Computed values

* LaCu2Zn9 (space group I41/amd): r2SCAN spectral width of the indefinite-permittivity range 0.00 eV, mean ε2 over 800–2500 nm (interband only, no Drude term) 50
* tetragonal calcium palladium silicide CaPd$_{5}$Si (space group P4/mmm): r2SCAN spectral width of the indefinite-permittivity range 0.00 eV, mean ε2 over 800–2500 nm (interband only, no Drude term) 24
* orthorhombic intermetallic YAuZn$_{3}$ (space group Cmcm): r2SCAN spectral width of the indefinite-permittivity range 0.00 eV, mean ε2 over 800–2500 nm (interband only, no Drude term) 39
* YbPtAl (space group Pnma): r2SCAN spectral width of the indefinite-permittivity range 0.00 eV, mean ε2 over 800–2500 nm (interband only, no Drude term) 47